DFT results

## 3R delafossite YCuO₂, Y-site Ta (Ta_Y), 1 in 7
SCAN results
remark: doubtful: the moment doesn't fit the electron count, so bands are partly filled on this k-mesh
total spin moment ms of the cell: 1.481 Bohr magnetons
highest spin magnetic moment among all atomic sites: 0.785 Bohr magnetons

## Ta₄Ti₃VFe₄ in P2/m, no. 10
PET-OMat-S (machine-learned potential) results
heat of formation: -0.21 eV/atom

## YVO₄ in Cmcm, no. 63, Y-site Ca (Ca_Y), 12.5% Ca
HSE06 results
calculated largest gap near EF: 4.933 eV
calculated electronic gap between occupied and empty levels: 0.000 eV
measured: undoped YVO4 (I41/amd): band gap = 3.8 eV

## ordered Cd₀.₅Hg₀.₅Te₀.₇₅S₀.₂₅ in P1, no. 1
PBEsol results
formation energy referenced to the I-42d phases of CdHgS₂ and CdHgTe₂: 14.35 meV per atom

## MgCr₄S₈ in R-3m, no. 166
mBEEF results
average DOS within approximately ±0.4 eV of the Fermi level: 0.400 states/eV per atom
electron spin polarization in an energy window around EF: 77.60 %
highest spin magnetic moment among all atomic sites: 3.005 Bohr magnetons

## HfSn₃S₄Se₄ in Cm, no. 8
rVV10 results
isotropic shear modulus μ (Hill approximation): 16.94 GPa
Young's modulus (Voigt–Reuss–Hill average): 43.63 GPa
isotropic Poisson ratio (VRH): 0.288

## ordered Mg₀.₂₅Zn₀.₅Hg₀.₂₅S₀.₂₅Te₀.₇₅ in Pm, no. 6
PBEsol+D3(BJ) results
remark: doubtful: it includes the strain energy of another functional's geometry
heat of formation: -0.44 eV/atom

## Mg₂FeGa₃ in Cmcm, no. 63, (010)-oriented surface, 8.5 Å film
HSE06 results
remark: doubtful
electron spin polarization in an energy window around EF: 4.22 %

## Ta₂Ru₅Rh in Amm2, no. 38
HSE06 results
heat of formation: -0.36 eV/atom

## Ni2AuCu8, (001) film, about 11 Å thick (on the ordered crystal's own axes)
HSE06 results
vacuum work function: 4.29 eV

## CdS in R3m, no. 160, (11-20)-oriented surface, 4.1 Å film
LDA results
remark: doubtful: it includes the strain energy of another functional's geometry
γ_surf: 0.42 J/m2

## CdI₃ in C2, no. 5
r2SCAN results
lattice constant a: 13.12 Å
unit-cell edge length b: 6.913 Å
c-axis length: 9.425 Å

## Ti₆AuAs₂ in P31m, no. 157
HSE12s results
average DOS within approximately ±0.4 eV of the Fermi level: 0.540 states/eV per atom

## Rb₂GeClIBr₂ in Immm, no. 71
r2SCAN results
hole eff. mass (directional harmonic avg.): 0.124 m_0

## NbWAl₆ in C2/m, no. 12, (010)-oriented surface, 9.7 Å film
PBEsol results
average DOS within approximately ±0.2 eV of the Fermi level: 0.314 states/eV per atom

## KBiTe₂ in R-3m, no. 166, (11-20)-oriented surface, 6.8 Å film
TM results
remark: doubtful: it includes the strain energy of another functional's geometry
γ_surf: 0.48 J/m2

## ordered In₀.₂Al₀.₈P₀.₄As₀.₆ in Cm, no. 8
HSE06 results
calculated Eg: 2.12 eV

## Ca₃SbBr₃ in Pm-3m, no. 221
LDA results
atomic volume: 29.7 A^3/atom

## Mo₆S₇Br in R-3, no. 148, far pair
HSE06 results
calculated largest gap near EF: 0.992 eV
calculated electronic gap between occupied and empty levels: 0.000 eV

## Zn7Se6Te in Imm2, neutral Cu interstitial, 28-atom cell
HSE06 results
calculated largest gap near EF: 1.589 eV
calculated electronic gap between occupied and empty levels: 0.000 eV

## CoPd₃ in P6₃/mmc, no. 194
MEAM (force field) results
atomic volume: 13.6 A^3/atom

## WMoS3Se in P2/m, sheet, 1 layer
HSE12s results
calculated Eg: 2.08 eV

## ordered Ga₀.₅Al₁.₅BAs₃ in P3m1, no. 156, As-site Si (Si_As) (site 3 of 6), 1 in 24
PBEsol results
remark: doubtful
total spin moment ms of the cell: 0.351 Bohr magnetons
highest spin magnetic moment among all atomic sites: 0.060 Bohr magnetons

## HfTiPt9In in I4/mmm
r2SCAN results
average DOS within approximately ±0.4 eV of the Fermi level: 0.393 states/eV per atom
formation energy referenced to the P4/mmm phases of Ti₂Pt₉In and Hf₂Pt₉In: 5.664 meV per atom